First-principles data

Within ωB97M-V/SMD//B3LYP-D4 with no outer waters, [WO$_2$(C$_7$H$_4$O$_3$)(OH)$_2$]2- (solvent: water) (distorted octahedral, singlet, ligand bound by 1 carboxyl O and 1 phenolic O; ligand, in any protonation state: salicylate) is found to have an intrinsic atomic orbital partial charge on tungsten of 2.04 e, an intrinsic atomic orbital charge on the salicylate ligand of -1.44 e, an average IAO charge per hydroxide ligand of -0.51 e, an IAO charge q(O$_{oxo}$), mean per ligand of -0.80 e and a most positive IAO partial charge among the hydrogen atoms of 0.391 e.